CaCu2Al2 (P4/nmm), N_i^0, 30 atoms per supercell, pure elements as reference / PBEsol / formation energy: -0.5 eV
In3Al2P2As3 (Imm2), As_i^0, 30 atoms per supercell, pure elements as reference / r2SCAN+D3(BJ) (remark: doubtful: it includes the strain energy of another functional's geometry) / formation energy: 2.9 eV
Sr3Ga3N5 (P-1), V_Sr^0 (site 3 of 3), 44 atoms per supercell, pure elements as reference / r²SCAN / formation energy: 5.1 eV
InSb5Te9 (P1), Sb_Te^0 (site 5 of 9), 30 atoms per supercell, pure elements as reference / rVV10 / formation energy: 0.7 eV
Sr6SeTe5 (C2/m), V_Te^0 (site 1 of 3), 36 atoms per supercell, pure elements as reference / PBEsol (remark: doubtful) / formation energy: 4.0 eV
Ba4PBiO (I4mm), Bi_P^0, 35 atoms per supercell, pure elements as reference / mBEEF (remark: doubtful: it includes the strain energy of another functional's geometry) / formation energy: 0.3 eV
WMo5N3 (P3m1), V_W^0, 36 atoms per supercell, pure elements as reference / MACE-MPA-0 (machine-learned potential) / formation energy: 1.0 eV
SrLa3Rh8 (R3m), V_Rh^0 (site 4 of 4), 36 atoms per supercell, pure elements as reference / PBEsol / formation energy: 1.9 eV
Ir2CoAl4 (R-3m), neutral Ir-on-Al antisite (13-fold site), 28-atom cell, from the pure elements / HSE06 (remark: doubtful: it includes the strain energy of another functional's geometry) / formation energy: 2.7 eV
Au14CuGe (Amm2), neutral Cu-on-Au antisite (site 2 of 7), 32-atom cell, from the pure elements / r2SCAN+SOC (remark: doubtful: it includes the strain energy of another functional's geometry) / formation energy: 0.1 eV
AgSn4 (C2/m), V_Sn^0, supercell size: 30 atoms, chemical potential limit: Sn-rich / LAK (remark: doubtful: it includes the strain energy of another functional's geometry) / formation energy: -0.6 eV
potassium magnesium chloride (P4/mbm), V_K^0, 40 atoms per supercell, pure elements as reference / PBEsol / formation energy: 5.3 eV